Computed values

Within PBEsol ΔSCF on HSE06+D3(BJ) geometries, an O atom (bonded to 1 Hf at 1.78 Å; 0.0 Å from the defect's centre; 1.0 Å into the amorphous HfO2 from the interface) at an O dangling bond (backed by one Hf) (charge -1; 1.0 Å into the amorphous HfO2 from the interface) in a stack of amorphous HfO₂/monolayer WSe₂ stack (remark: atoms' shifts narrowly missed their lab check; one small model of the interface) is found to have an O 1s chemical shift from the average binding energy in the bulk-like region of the amorphous HfO₂ in the absence of the defect of -2.64 eV, an initial-state component of the O 1s binding-energy shift, referenced to the average peak position inside the pristine a-HfO₂ of -2.35 eV and a final-state shift ΔE_FS(O 1s) vs. the mean line inside a-HfO₂ without the defect of -0.29 eV. Within PBEsol at r2SCAN's lattice, Al on Ge's site next to N on O's site in α-quartz GeO2 (P3121) (charge +1, C1 symmetry) is found to have a N–O bond length at the defect of 1.326 Å. Within rev-vdW-DF2, the band of the bend of SiH bonded to three Si (4 modes per cell) beside the reacting site before the step SiH2Cl2(g) → SiH2Cl* + Cl* (at two bonded surface atoms (bare Ge and bare Ge)) on otherwise H-saturated Si(110) surface (1.3 nm² cell) (remark: not checked against measurements) is found to have an IR intensity per cell with the field normal to the surface of 1.6 km/mol. Within PBEsol ΔSCF on r2SCAN+rVV10 geometries, an N atom (bonded to 2 C, and to Ti of the surface) of intact adsorbed pyridine on bare, unpassivated (101) surface of the anatase polymorph of TiO₂ (coverage 0.86 per nm²) (remark: not checked against measurements) is found to have a N 1s binding energy shift referenced to N bonded to 2 C in gaseous C5H5N of 0.50 eV. Within r2SCAN on HSE06 geometries, a vacancy on the zirconium sublattice neighboring fluorine replacing oxygen in zircon-type ZrSiO₄ (charge 0, spin 1/2, about C1 symmetry, nucleus: Zr with 8 O at 1.98 to 2.41 Å, 2.41 Å from the atom with the most spin) (remark: this charge is never the stable one) is found to have a C_Q(⁹¹Zr) of -46.1 MHz and an integrated spin magnetization in the atom's Voronoi volume of -0.009 electrons. A C atom (bonded to 3 H and O) of intact adsorbed MeOH on aminated (001) surface of monoclinic HfO₂ with 3.8 bridging NH₂ and 3.8 bridging OH groups per nm² (coverage 0.95 per nm²) was studied in r2SCAN+rVV10 (remark: the surface is metastable, as it has a lower form), where its r(C-H) equals 1.09 Å, its r(C-O) equals 1.43 Å and its vertical offset Δz from the highest non-H atom of the pre-adsorption surface equals 2.0 Å. Within r2SCAN on HSE06 geometries, technetium replacing zinc in zinc monoxide (ZnO) (charge +1, spin 2, about Cs symmetry, nucleus: Zn with 4 O at 1.93 to 2.03 Å, 2.99 Å from the atom with the most spin, mean of 2 alike) (remark: the isotropic part lacks core polarization) is found to have an isotropic hyperfine coupling constant of ⁶⁷Zn of 4.51 MHz and a ⁶⁷Zn dipolar hyperfine coupling T (A∥ = a_iso + 2T) of 0.12 MHz. Within RPBE, Si replacing Ti at the N-terminated TiN(111)/C54 TiSi₂(001) coincidence interface (one antisite atom per 1.38 nm², matched at 7:19 surface cells, rotated by 4.2°, TiN strained by -3.1% and -3.6%, with a the shortest axis and c the longest) (remark: not checked against measurements; an idealized interface, with no sites tried inside the TiN) is found to have an energy change on moving the solute from a substitutional site in bulk TiSi₂ to the most stable segregation site of -1.76 eV. Within HISS, a vacancy on the nitrogen sublattice neighboring hafnium replacing silicon in β-trisilicon tetranitride (P6₃/m) (on the N site with 3 Si neighbours at a mean 1.74 Å, net spin 1 μB at charge -2 and 0 μB at charge -3) (remark: this method missed its lab check) is found to have an ε(2−/3−) − E_v of 6.24 eV and an E_c − ε(2−/3−) of 0.39 eV. Within PBEsol on rescaled r2SCAN geometries, a free-standing 1.87 nm thick (01-11) film of Ta2N (P-3m1) (24 atomic layers, both faces Ta-terminated and cut 0.18 Å above the next N layer, 300 K, current along [11-2-3]) (remark: not checked against measurements) is found to have a ballistic-limit G/W of 14.0 G₀/nm, a G_ballistic/A of 0.582 ×10¹⁵ S/m², a specific ballistic conductance (G/A) divided by its bulk value of 0.683 and a conductivity normalised by its bulk value at the same constant τ of 0.379. interstitial Na near the interface of amorphous Al2O3 on amorphous InGa3Zn2O8 (1.5 Å into the amorphous InGa3Zn2O8 from interface 2, bonded to 5 O + 1 Zn at charge +1) was studied in DFT-HSE06 (remark: one site in one model; shallow levels aren't counted; includes a wider rearrangement of the stack; the defect moves or rebonds away from this site), where its charge state stable throughout the band gap of amorphous InGa₃Zn₂O₈ equals 1 e. Within RPBE on rescaled rev-vdW-DF2 geometries, subsurface interstitial F under the Co/Si-terminated CoSi2(110) surface (the most weakly bound atom of an adsorbed layer of 4.9 F atoms/nm² (4 per cell), with the others left on the surface, most stable site up to 2.15 Å deep) (remark: the same calculation in rev-vdW-DF2 missed its lab check on pure metals; metastable, as a structure with a displaced host atom lies over 1 eV lower) is found to have a ΔE vs. F(ads) of 3.77 eV. An In atom (bonded to 5 O; to 6 O without the defect; 2.45 Å from the defect) at an O vacancy holding two H (charge +2; as one H on metal and a hydroxyl; the missing O was bonded to 3 In; nearest metals In at 2.2 Å, In at 2.3 Å, In at 2.4 Å, In at 3.2 Å and In at 3.2 Å) in a-In₂O₃ was studied in DFT-r2SCAN (remark: such values missed their lab check, which had only other elements; a learned potential made the glass), where its C_Q(¹¹⁵In) equals 237 MHz and its electric field gradient asymmetry parameter equals 0.46. Within ωB97M-V/SMD//B3LYP-D4, the aqueous-phase oxidation of SiH(SiH₃)₂-SiH₃ (a model cluster for silicon) by HO₂⁻ at the Si-Si bond (2 further explicit waters, etchant at 1 mol/L, multistep oxidation) (remark: this method missed its lab check) is found to have an electronic part (gas phase) of the Gibbs activation barrier at 25 °C of -103.4 kJ mol⁻¹, an implicit-solvent correction to the activation free energy at 25 °C of 98.5 kJ mol⁻¹, a zero-point correction to the Gibbs free energy barrier at 25 °C of 7.0 kJ mol⁻¹, a thermal enthalpy component of the free energy barrier at 25 °C of -1.0 kJ mol⁻¹ and a ΔG‡ − ΔH‡ at 25 °C (entropic term, −TΔS‡) of 54.1 kJ mol⁻¹. Within transition-state theory on rev-vdW-DF2//r2SCAN+rVV10, the reaction C3H8(g) → CH(CH3)2* + H* (dissociative adsorption; CH(CH3)2 goes to the Ga atom and H to the N atom) at two top atoms that face each other across a trough (bare Ga and bare N) on clean (10-10) face of GaN (1.32 nm² cell) (remark: r2SCAN+rVV10 missed its lab check on barriers) is found to have a log10(rate/s⁻¹) per free site from the gas at 1 Torr, 700 °C of -0.3, a log10(rate/s⁻¹) per free site from the gas at 1 Torr, 900 °C of 0.2, a log10(rate/s⁻¹) per free site from the gas at 1 Torr, 1100 °C of 0.5, a log10 of the surface reaction rate constant in s⁻¹, starting from the adsorbed state, at 700 °C of 8.6, a log10 of the surface reaction rate constant in s⁻¹, starting from the adsorbed state, at 900 °C of 9.2 and a log10 of the surface reaction rate constant in s⁻¹, starting from the adsorbed state, at 1100 °C of 9.6. Within optB88-vdW//rev-vdW-DF2, an adlayer of hfac on Al/Cu-terminated η2-CuAl(001) (axes b < c < a) (1.48 nm² cell, hfac: hexafluoroacetylacetonate) (remark: not checked against measurements) is found to have a ΔE_f per adsorbate at θ = 2.7 nm⁻² (ref. H₂O(g), CH₄(g), HF(g), H₂(g)) of 6.65 eV.